formula; case; method; remark; decades of uptake selectivity, WC(0001) over SiO₂, at 250 °C; decades of uptake selectivity, WC(0001) over SiO₂, at 400 °C; decades of uptake selectivity, WC(0001) over SiO₂, at 550 °C
bare WC(0001), ending in W versus amorphous SiO2 with 4.1 OH per nm²; "initial uptake of MoCl5 after the inhibitor aniline (100 Pa; a layer with a one-molecule gap in each cell wherever it stays), precursor at 10 Pa"; transition-state theory on r²SCAN+rVV10 (no better than guessing on published processes); "this method missed its lab check on sticking probabilities; first steps on ideal surfaces, not a film's selectivity; one patch of a glass that a learned potential made; the slab has a lower form; this approach missed its lab check on selectivity; uptake on SiO2 may be too low; uptake on WC(0001) is rough"; 1; 1.8; 2.2